Calculated properties

## hydroxylated wurtzite ZnO(0001) surface with 5.6 OH per nm² in bridge sites, surface Zn atom (bonded to 3 O; 1.3 Å below the adsorbate-free surface's top heavy atom) beside reacted AlEt3 (split into C4H10Al (on O) and C2H5 (on Zn)), coverage 0.92 per nm²
r2SCAN ΔSCF on r2SCAN+rVV10 geometries results
remark: its lab check passed, but had no case like this; the slab has an unscreened polarization field; the slab's own field lowers the top's lines by roughly 0.2 eV against the substrate's; other products may be lower
core-level Zn 2p3/2 binding-energy shift (relative to the substrate's own line): 0.46 eV
initial-state part of the Zn 2p3/2 shift (relative to the substrate's own line): 0.47 eV

## TiN(111), with a full layer of O in the places of the next N, and H on one O in three, Zn atom (in C2H5Zn; bonded to C, and to 3 O of the surface) of the adsorbed product of the step O-H* + ZnEt2 → O-ZnEt* + C2H6, coverage 1.08 per nm²
r2SCAN ΔSCF on r2SCAN+rVV10 geometries results
remark: not checked against measurements; an idealized termination; the product may have lower forms
core-level Zn 2p3/2 binding-energy shift (relative to Zn bonded to 2 C in gaseous ZnEt2, after adding the adsorbate-free surface's work function): -2.53 eV
initial-state part of the Zn 2p3/2 shift (relative to Zn bonded to 2 C in gaseous ZnEt2, after adding the adsorbate-free surface's work function): -0.85 eV
final-state (screening) part of the Zn 2p3/2 shift (relative to Zn bonded to 2 C in gaseous ZnEt2, after adding the adsorbate-free surface's work function): -1.68 eV

## Ru(0001) surface with a 1/4 ML p(2×2) oxygen adlayer in hcp hollow sites, Zn atom (bonded to 2 C, and to Ru of the surface) of intact adsorbed ZnEt2, coverage 0.57 per nm²
PBEsol ΔSCF on r2SCAN+rVV10 geometries results
remark: not checked against measurements; at best metastable, as a reacted form is lower
core-level Zn 2p3/2 binding-energy shift (relative to Zn bonded to 2 C in gaseous ZnEt2, after adding the adsorbate-free surface's work function): -1.81 eV

## clean (110) surface of copper, Zn atom (in C2H5Zn; bonded to C, and to 5 Cu of the surface) of the adsorbed product of the step ZnEt2 → ZnEt* + Et*, coverage 0.93 per nm²
r2SCAN ΔSCF on r2SCAN+rVV10 geometries results
remark: not checked against measurements; the product may have lower forms
core-level Zn 2p3/2 binding-energy shift (relative to Zn bonded to 2 C in gaseous ZnEt2, after adding the adsorbate-free surface's work function): -2.90 eV
initial-state part of the Zn 2p3/2 shift (relative to Zn bonded to 2 C in gaseous ZnEt2, after adding the adsorbate-free surface's work function): 0.49 eV
final-state (screening) part of the Zn 2p3/2 shift (relative to Zn bonded to 2 C in gaseous ZnEt2, after adding the adsorbate-free surface's work function): -3.39 eV